SnZrSSe₃ (P3m1, trigonal), at p = 1.5 GPa by PET-MAD-S 1.6+D3(BJ) (machine-learned potential) (remark: without LO-TO splitting) => highest-frequency Γ mode without LO–TO splitting 308 cm^-1
CoRhYP₂ (I4̄m2, tetragonal) by r²SCAN (remark: not the ground state; without LO-TO splitting) => highest-frequency Γ mode without LO–TO splitting 401 cm^-1
Ba2GaNbO6 (Fm-3m), +3% biaxial strain in the (111) plane, other dimensions held by r²SCAN (remark: without LO-TO splitting) => highest-frequency Γ mode without LO–TO splitting 704 cm^-1
ordered Ga₂CS₀.₅Se₀.₅ (I4̄, tetragonal) by GGA-PBEsol (remark: without LO-TO splitting) => highest-frequency Γ mode without LO–TO splitting 695 cm^-1
BeCa₃N₂O (P4/mmm, tetragonal) by MACE-MPA-0+D3(BJ) (machine-learned potential) (remark: without LO-TO splitting) => highest-frequency Γ mode without LO–TO splitting 1253 cm^-1
Sr₄Te₃ (R3̄m, rhombohedral), uniaxially strained by -1% along [112̄0] by GGA-PBEsol (remark: without LO-TO splitting) => highest-frequency Γ mode without LO–TO splitting 150 cm^-1
AgNaF₆ (R3̄m, rhombohedral), at p = 1.5 GPa by PET-OMat-S (machine-learned potential) (remark: without LO-TO splitting) => highest-frequency Γ mode without LO–TO splitting 596 cm^-1
BaB₂ZrS₃O₃ (P1, triclinic) by PBE0-1/3 (remark: without LO-TO splitting) => highest-frequency Γ mode without LO–TO splitting 1278 cm^-1
InAl3P3As (P3m1) by PET-OMat-S (machine-learned potential) (remark: without LO-TO splitting) => highest-frequency Γ mode without LO–TO splitting 443 cm^-1
beryllium sulfide (BeS) (P3̄m1, trigonal), -3% (0001) biaxial strain, out-of-plane dimension fixed by HSE06+D3 (remark: without LO-TO splitting) => highest-frequency Γ mode without LO–TO splitting 671 cm^-1
ZrHfCN (Pmn2₁, orthorhombic) by PET-MAD-S 1.6 (machine-learned potential) (remark: without LO-TO splitting) => highest-frequency Γ mode without LO–TO splitting 601 cm^-1
ordered In₀.₂₅Ga₀.₇₅P₀.₂₅Sb₀.₇₅ (P3m1, trigonal), uniaxially strained by -1% along [11̄00] by PET-OMAD-S (machine-learned potential) (remark: without LO-TO splitting) => highest-frequency Γ mode without LO–TO splitting 304 cm^-1
ordered HgSe₀.₆Te₀.₄ (R3m, rhombohedral) by GGA-PBEsol (remark: without LO-TO splitting) => highest-frequency Γ mode without LO–TO splitting 169 cm^-1
GePtS3Se (C2/m) by PET-OMAD-S (machine-learned potential) (remark: without LO-TO splitting) => highest-frequency Γ mode without LO–TO splitting 338 cm^-1
Ba₄PBiO (I4mm, tetragonal), applied [100]–[001] shear of +1.5% by HSEsol (remark: without LO-TO splitting) => highest-frequency Γ mode without LO–TO splitting 292 cm^-1
ordered Sb₂Se₂Te₀.₅S₀.₅ (P2/m, monoclinic) by vdW-DF2 (remark: without LO-TO splitting) => highest-frequency Γ mode without LO–TO splitting 179 cm^-1
SnIn₂MgAs₄ (I4̄2m, tetragonal) by r²SCAN (remark: without LO-TO splitting) => highest-frequency Γ mode without LO–TO splitting 290 cm^-1
ZnIn2SnO6 (R3), +2.4% uniaxial strain along [0001] by GGA-PBEsol (remark: without LO-TO splitting) => highest-frequency Γ mode without LO–TO splitting 602 cm^-1
ordered In₀.₇₅Ga₀.₂₅As₀.₇₅Sb₀.₂₅ (Pm, monoclinic), uniaxially strained by +1.5% along [001] by SOGGA11 (remark: without LO-TO splitting) => highest-frequency Γ mode without LO–TO splitting 240 cm^-1
Sn₂V₂Y (I4/mmm, tetragonal), lattice fixed to that of YV₂Ge₂ by HSE (remark: without LO-TO splitting) => highest-frequency Γ mode without LO–TO splitting 369 cm^-1
GaMnV (I4mm, tetragonal), uniaxially strained by +1.5% along [001] by PET-OMat-S (machine-learned potential) (remark: without LO-TO splitting) => highest-frequency Γ mode without LO–TO splitting 312 cm^-1
AlK₃P₂ (Ibam, orthorhombic), +0.8% (001) biaxial strain by GGA-PBEsol (remark: without LO-TO splitting) => highest-frequency Γ mode without LO–TO splitting 370 cm^-1
FeRhSi2 (P4/mmm), on the lattice of FeCoSi2 by r²SCAN (remark: without LO-TO splitting) => highest-frequency Γ mode without LO–TO splitting 446 cm^-1
SrIrRhSe6 (P312) by HISS (remark: without LO-TO splitting) => highest-frequency Γ mode without LO–TO splitting 227 cm^-1
ordered MgSe₀.₆Te₀.₄ (Imm2, orthorhombic) by PET-OMAD-S (machine-learned potential) (remark: without LO-TO splitting) => highest-frequency Γ mode without LO–TO splitting 291 cm^-1
Mg₂BN₂I (C2/c, monoclinic) by HSE (remark: without LO-TO splitting) => highest-frequency Γ mode without LO–TO splitting 1726 cm^-1
ZnInCd3 (Cm) by GGA-PBEsol (remark: without LO-TO splitting) => highest-frequency Γ mode without LO–TO splitting 190 cm^-1
Ag₂KSbSe₄ (I4̄2m, tetragonal) by MACE-MPA-0 (machine-learned potential) (remark: without LO-TO splitting) => highest-frequency Γ mode without LO–TO splitting 210 cm^-1
CsRbTe (P4/nmm, tetragonal) by PBEsol+D3 (remark: without LO-TO splitting) => highest-frequency Γ mode without LO–TO splitting 96 cm^-1
SrMgNBr (R-3m) by r²SCAN (remark: without LO-TO splitting) => highest-frequency Γ mode without LO–TO splitting 513 cm^-1
CsRb2Au3Br6 (C2/m), on the lattice of CsK2Au3Br6 by r²SCAN (remark: without LO-TO splitting) => highest-frequency Γ mode without LO–TO splitting 251 cm^-1
Sn3As2SeS5 (P1), -0.5% biaxial strain in the (010) plane by GGA-PBEsol (remark: without LO-TO splitting) => highest-frequency Γ mode without LO–TO splitting 344 cm^-1